DFT results

crystal  symmetry  case  functional  remark  result
Li$_{2}$AuTl  F$\bar{4}$3m, cubic  r2SCAN structure  HSE06 + Boltzmann transport with a constant mean free path  the same calculation in r2SCAN missed its lab check; the lattice has imaginary phonons at 295 K in one or more functionals  Hall carrier density at 295 K from the absolute value of the average Hall coefficient 10.2 ×10²² cm⁻³; carrier Hall mobility normalised to a mean free path of 1 nm at 295 K 0.585 cm² V⁻¹ s⁻¹
LaRh$_{2}$B$_{2}$C  I4/mmm, tetragonal  r2SCAN structure  r2SCAN with spin–orbit coupling + Boltzmann transport with a constant relaxation time  the same calculation in r2SCAN missed its lab check on Hall coefficients for a constant mean free path  normal Hall coefficient at 295 K (low field along a, negative for n-type conduction) 0.822 ×10⁻¹⁰ m³/C; weak-field ordinary Hall constant at 295 K for a c-axis field (positive if hole-like) 1.61 ×10⁻¹⁰ m³/C; ordinary Hall effect (OHE) coefficient averaged over orientations at 295 K (weak field, negative for electrons) 1.08 ×10⁻¹⁰ m³/C
dissociative electron attachment to gas-phase BCl$_{2}$(OH) producing BCl$_{2}$⁻ and OH  -  -  PBE0-D3(BJ)//ωB97X-D3(BJ)  not checked against measurements  thermodynamic threshold energy at 0 K 4.96 eV
low-density amorphous InGaZnO$_{4}$ (5.24 g/cm³)  -  O atom (bonded to 2 In, 1 Ga and 1 Zn; 3.96 Å from the defect) at interstitial H (charge +1; as a hydroxyl; nearest metals Zn at 2.4 Å, In at 2.5 Å, In at 2.7 Å, In at 2.7 Å and Zn at 3.6 Å)  DFT-r2SCAN  such values missed their lab check; a learned potential made the glass  oxygen-17 quadrupolar coupling C_Q 2.43 MHz; quadrupole asymmetry parameter η 0.84
alpha-alumina  -  Ta dopant on an Al site (Ta$_{\mathrm{Al}}$), in its lowest form at each charge  DFT-HSE06  the supercell may bias an open shell's anisotropy; not checked against measurements  formation energy sensitivity to equibiaxial tensile strain in the (001) plane for the defect with charge 0, ∂E$_{form}$/∂ε -282 meV/%; strain coefficient of the formation energy for uniaxial stress along [100], tension positive, charge state q = 0 -99 meV/%
vapor-phase conversion of TiBr$_{4}$ and Zn(C$_{2}$H$_{5}$)$_{2}$ into Ti(C$_{2}$H$_{5}$)Br$_{3}$ and Zn(C$_{2}$H$_{5}$)Br by exchange of ligands  -  -  transition-state theory with Eckart tunneling on r2SCAN-D4//ωB97X-D3(BJ)  not checked against measurements; part of the path wasn't followed, so the barrier may be higher; overstated, as the saddle lies below the reactants  log10 of the bimolecular rate constant in cm³/(molecule·s) at 100 °C (high-pressure limit) -16.9; log10 of the bimolecular rate constant in cm³/(molecule·s) at 200 °C (high-pressure limit) -16.6; log10 of the bimolecular rate constant in cm³/(molecule·s) at 300 °C (high-pressure limit) -16.3; log10 of the bimolecular rate constant in cm³/(molecule·s) at 400 °C (high-pressure limit) -16.1
ZrC  Fm-3m  neutral C vacancy, rich limits set by the pure elements or spontaneous vacancies, ignoring other compounds  RPBE on r2SCAN geometries  not checked against measurements  defect formation energy (Zr-rich) 0.00 eV; defect formation energy (C-rich) 0.88 eV
unimolecular decomposition of MoCl$_{4}$I(g) to MoCl$_{4}$(g) and I(g)  -  -  B2GP-PLYP-D3(BJ)//ωB97X-D3(BJ)  not checked against measurements  BDE(0 K) 0.98 eV
the reaction SiCl2I* → SiCl2* + I* on Co/Si-terminated CoSi(100)  -  -  rev-vdW-DF2  not checked against measurements  reaction energy at infinite separation of the adsorbed species 0.06 eV
Hf$_{0.5}$Zr$_{0.5}$O$_{2}$:(Y,Ta) in the polar Pca2₁ phase, on 6.25% and 6.25% of cation sites respectively  -  (001) film at 0% biaxial strain, one quasi-random Hf14Zr14Y2Ta2O64 cell, single domain, axis 1 the long one and 3 along the polarization as counted from fluorite  DFT-r2SCAN  not checked against measurements  piezoelectric charge constant d$_{33}$,f of a clamped film, perpendicular to the film plane -3.72 pm/V
polar orthorhombic (Pca21) Hf0.5Zr0.5O2 with Ca on 3.12% of the cation sites and compensating vacancies on 1.56% of the O sites  -  (001) film at -1% biaxial strain, one quasi-random Zr16Hf15CaO63 cell, single domain, axis 1 the long one and 3 along the polarization as counted from fluorite  r2SCAN+rVV10  not checked against measurements  piezoelectric charge constant d$_{33}$,f of a clamped film, perpendicular to the film plane -2.75 pm/V
the reaction CHC* → CH* + C* on Al-terminated θ-CuAl2(001)  -  -  harmonic transition-state theory on rev-vdW-DF2  this method missed its lab check on barriers  lg(k$_{rev}$/s⁻¹) at 300 °C, site-normalised, unit coverages 0.1